Calculated properties

[DFT-PBEsol] BeZnSeTe (space group P3m1, No. 156), ε_biax = +3% in the (0001) plane, all other strains zero: mean nearest-neighbor separation = 2.443 angstrom, shortest Te–X distance (X in the first shell) = 2.453 angstrom, longest Te–X distance (X = first-shell neighbor) = 2.578 angstrom
[DFT-r2SCAN] TaNb3As2P2 (space group Cm, No. 8), ε_biax = +2% in the (001) plane, all other strains zero: mean nearest-neighbor separation = 2.591 angstrom, shortest Ta–X distance (X in the first shell) = 2.562 angstrom, longest Ta–X distance (X = first-shell neighbor) = 2.640 angstrom